Relaxed structures from a DFT study of AlI3 adsorbed on Al/Sc-terminated Al3Sc(111) precovered with 3.0 (Cp) per nm²

They can include metastable forms and reference structures, such as a clean host or a free molecule. Learned potentials proposed many of the starting structures, and made any amorphous part.

A slab (Al84C30H30Sc28), relaxed in rev-vdW-DF2 with the first 56 atoms held:
172
Lattice="15.3199 0 0 -7.66 13.2674 0 0 0 27.5" pbc="T T F"
Sc 0 0 6
Al 7.66 0 6
Al 2.736 0.948 6
Al 10.396 0.948 6
Sc 5.471 1.895 6
Al 13.131 1.895 6
Al 0.547 2.843 6
Al 8.207 2.843 6
Al 3.283 3.791 6
Sc 10.943 3.791 6
Al -1.641 4.738 6
Al 6.019 4.738 6
Sc 1.094 5.686 6
Al 8.754 5.686 6
Al -3.83 6.634 6
Al 3.83 6.634 6
Al -1.094 7.581 6
Sc 6.566 7.581 6
Al 1.641 8.529 6
Al 9.301 8.529 6
Sc -3.283 9.477 6
Al 4.377 9.477 6
Al -0.547 10.424 6
Al 7.113 10.424 6
Al -5.471 11.372 6
Sc 2.189 11.372 6
Al -2.736 12.32 6
Al 4.924 12.32 6
Al 6.019 0.316 8.364
Al 13.678 0.316 8.364
Al 1.094 1.264 8.364
Sc 8.754 1.264 8.364
Al 3.83 2.211 8.364
Al 11.49 2.211 8.364
Sc -1.094 3.159 8.364
Al 6.566 3.159 8.364
Al 1.641 4.107 8.364
Al 9.301 4.107 8.364
Sc 4.377 5.054 8.364
Al 12.037 5.054 8.364
Al -0.547 6.002 8.364
Al 7.113 6.002 8.364
Al 2.189 6.95 8.364
Sc 9.848 6.95 8.364
Al -2.736 7.897 8.364
Al 4.924 7.897 8.364
Sc 0 8.845 8.364
Al 7.66 8.845 8.364
Al -4.924 9.793 8.364
Al 2.736 9.793 8.364
Al -2.189 10.74 8.364
Sc 5.471 10.74 8.364
Al 0.547 11.688 8.364
Al 8.207 11.688 8.364
Sc -4.377 12.636 8.364
Al 3.283 12.636 8.364
Sc 12.051 0.615 10.733
Sc 2.211 2.549 10.72
Sc 7.669 4.417 10.676
Sc -2.207 6.328 10.724
Sc 3.267 8.216 10.694
Sc 8.772 10.121 10.69
Al -3.839 11.099 10.746
Sc -1.098 12.008 10.71
Al 4.392 0.648 10.813
Al -0.523 1.574 10.816
Al 7.097 1.59 10.796
Al 9.866 2.558 10.789
Al 4.95 3.496 10.835
Al 12.583 3.489 10.809
Al 0.021 4.441 10.808
Al 2.735 5.408 10.813
Al 10.378 5.375 10.844
Al 5.499 6.339 10.797
Al 0.544 7.261 10.82
Al 8.182 7.286 10.832
Al -4.429 8.191 10.764
Al 6.026 9.138 10.805
Al -1.602 9.162 10.753
Al 1.105 10.151 10.78
Al 3.824 11.026 10.826
Al 6.597 11.985 10.818
Al 1.644 12.945 10.804
Al -6.037 12.958 10.788
Al 2.724 0.877 13.03
Al 10.331 1.011 13.033
Al 1.581 8.638 13.007
Sc -3.295 9.492 13.04
Al 4.98 12.2 13.04
Al 7.673 0.077 13.052
Al 13.194 1.951 13.059
Al 8.216 2.815 13.055
Al 0.524 2.898 13.115
Al 3.324 3.922 13.059
Al -1.571 4.709 13.055
Al 6.053 4.868 13.134
Al 8.687 5.779 13.127
Al 4.006 6.673 13.112
Al 11.425 6.737 13.146
Al -1.143 7.673 13.136
Al 7.084 10.277 13.107
Al -5.401 11.365 13.12
Al -2.779 12.274 13.149
Al 4.485 9.399 13.163
Al -0.59 10.4 13.169
Al 9.291 8.541 13.265
Sc 5.424 1.913 13.589
Sc 10.977 3.833 13.588
Sc 1.122 5.791 13.611
Sc 2.198 11.43 13.61
Sc 7.653 13.243 13.609
Sc 6.636 7.572 14.342
C 4.102 2.331 15.709
H 3.084 2.715 15.701
C 2.174 6.775 15.695
C 0.838 7.256 15.679
H 3.076 7.38 15.65
H 0.522 8.295 15.654
C 2.833 12.637 15.745
H 8.367 0.012 15.849
H 3.808 0.105 15.791
H 11.008 0.324 15.759
C 4.476 0.962 15.756
C 11.702 2.878 15.829
C 5.284 3.113 15.813
C 12.217 4.198 15.784
C 9.924 4.33 15.817
H -2.052 4.459 15.849
C 11.121 5.1 15.778
C -0.03 6.146 15.847
H 11.188 6.184 15.849
H 6.779 11.017 15.797
C 3.431 11.352 15.818
C 7.18 12.025 15.78
C -6.767 12.382 15.818
C 1.426 12.469 15.801
C 6.414 13.219 15.815
H 12.994 0.001 15.893
C 0.97 0.534 15.88
C 5.886 0.898 15.868
C -0.35 1.047 15.885
H 12.3 1.979 15.939
C 6.388 2.229 15.909
C 10.286 2.959 15.859
H 5.321 4.197 15.868
H 8.916 4.722 15.888
C 2.131 5.37 15.894
C 2.392 10.391 15.904
C 1.149 11.082 15.899
H 4.494 11.142 15.88
H -5.929 11.69 15.889
H 1.872 1.117 16.018
H -0.631 2.091 15.995
H 9.602 2.122 15.97
H 2.997 4.732 16.036
C 0.772 4.98 15.988
H -1.108 6.22 15.957
H 0.165 10.637 16.032
H -1.215 13.245 16.002
H 7.424 2.522 16.061
H 2.533 9.327 16.058
H 0.413 3.976 16.199
H 9.049 7.036 16.365
C 7.989 7.266 16.426
H 7.023 5.249 16.53
C 6.926 6.331 16.5
C 7.432 8.567 16.487
H 8.006 9.489 16.491
C 5.711 7.053 16.601
C 6.022 8.439 16.593
H 4.723 6.617 16.725
H 5.305 9.249 16.702
